{"compound": "Sc2Te2S", "space_group": "R-3m", "method": "HSE06", "theoretical band gap [eV]": 0.61}
{"compound": "Mn11ScGe11BO36", "space_group": "P1", "method": "HSE06", "remark": "the magnetic order is undecided", "largest site-resolved magnetic moment [Bohr magnetons]": 4.23, "μ0M [T]": 0.08, "energy gain of the FM state over the most stable alternative spin configuration [meV per magnetic atom]": -21}
{"compound": "GaSeI", "space_group": "I41/a", "system": "(110) surface", "method": "r2SCAN", "surface energy per unit area [J m⁻²]": 0.03}
{"compound": "GeWO4", "space_group": "#12", "method": "r2SCAN+rVV10", "bulk modulus B0 [GPa]": 284}